First-principles data

[GFN1-xTB (tight binding)] MoWS4, 2D slab (remark: without LO-TO splitting): highest Γ-point phonon frequency = 433 cm^-1
[SevenNet-0 (machine-learned potential)] AlInO3 (R3c): mean atomic volume = 10.6 Å^3/atom
[optB86b-vdW] NbV2MoSe6 (R3): DOS near EF (about ±0.2 eV) = 0.691 states/eV per atom, spin polarisation near the Fermi level = 19.33 %, largest atomic spin magnetic moment = 1.143 μB
[PBEsol] PtTiZr2Si4 (Pm): mean atomic volume = 16.1 Å^3/atom
[PBE] GaPtLi2 (F-43m): E_form = -0.66 eV/atom
[PET-OMat-S (machine-learned potential)] IrFe2OsTa4 (R-3m): frequency of the lowest Γ-point optical mode (negative values denote imaginary frequencies) = 61.37 cm^-1
[r2SCAN] FeMn9V2O16 (C2/m): magnetization M = 0.39 Bohr magnetons per atom
[rSCAN] In4P3As (Cm), +1% biaxial strain in the (001) plane: directionally averaged hole effective mass (harmonic mean) = 0.149 m_e, strain energy per atom = 1.768 meV atom⁻¹, average in-plane stress (tensile positive) = 1.074 GPa
[BLYP] Al4ZnMgO8 (F-43m): calculated lowest direct bandgap = 4.807 eV
[r2SCAN] BiLi2AsF12 (P-1), biaxially strained by +1.6% in the (001) plane (remark: doubtful): directionally averaged hole effective mass (harmonic mean) = 9.011 m_e
[PBE+D3(BJ)] CdCl2-type NiCl2 (R-3m), at 3 GPa: frequency of the lowest Γ-point optical mode (negative values denote imaginary frequencies) = 181.5 cm^-1
[r2SCAN] Mo3HfN4 (P-3m1): cell length a = 2.902 Å, unit cell dimension c = 11.44 Å, D_calc = 10.40 g/cc, mean nearest-neighbour distance = 2.195 Å, d_min(Mo–first shell) = 2.181 Å, longest Mo–neighbour distance in the first coordination sphere = 2.196 Å